DFT results

According to DFT-HSE06, O-deficient site (V_O) with added F close to the a-Al<sub>2</sub>O<sub>3</sub>/a-In<sub>3</sub>GaZn<sub>2</sub>O<sub>8</sub> interface (a-Al<sub>2</sub>O<sub>3</sub> side of interface 1, d = 5.2 Å) (remark: one site in one model) has a net spin moment (charge state +1) of 0.00 μB, a length of the F atom's shortest bond, to Al (charge state +1) of 1.805 Å and an intrinsic atomic orbital (IAO) charge of the F atom (charge state +1) of -0.47 e.